DFT results

PBEsol on rescaled r²SCAN geometries run on Ti [P63/mmc], P trapped at a vacancy, vacancies in equilibrium, under 1 bar of P2, if no compound forms (remark: not checked against measurements; beyond the dilute limit, so only a formal value) finished: log₁₀ solubility of P (P/host atomic ratio) at 100 °C = 37.9, log₁₀ solubility of P (P/host atomic ratio) at 400 °C = 19.2, log₁₀ solubility of P (P/host atomic ratio) at 800 °C = 10.5
r²SCAN+rVV10 on rescaled r²SCAN geometries run on cobalt aluminide [Pm-3m, cubic], P(i) defect, P2 partial pressure of 1 bar, provided no compound precipitates (remark: not checked against measurements; run without spin, though r2SCAN would give the crystal moments; the small cell strains the interstitial, raising its energy) finished: log₁₀ solubility of P (P/host atomic ratio) at 100 °C = -75.7, log₁₀ solubility of P (P/host atomic ratio) at 400 °C = -43.8, log₁₀ solubility of P (P/host atomic ratio) at 800 °C = -28.9
r2SCAN run on platinum [Fm-3m, cubic], P at a vacancy trap site, equilibrium vacancies, 1 bar PH3 + 1 bar H2, compound formation excluded (remark: not checked against measurements; run without spin, though r2SCAN would give the crystal moments; beyond the dilute limit, so only a formal value) finished: log₁₀ solubility of P (P/host atomic ratio) at 100 °C = 2.8, log₁₀ solubility of P (P/host atomic ratio) at 400 °C = 2.5, log₁₀ solubility of P (P/host atomic ratio) at 800 °C = 2.5
RPBE on rescaled r²SCAN geometries run on TaSi2 [P6222], interstitial P, under 1 bar each of PH3 and H2, if no compound forms (remark: not checked against measurements) finished: log₁₀ solubility of P (P/host atomic ratio) at 100 °C = -55.5, log₁₀ solubility of P (P/host atomic ratio) at 400 °C = -30.7, log₁₀ solubility of P (P/host atomic ratio) at 800 °C = -19.1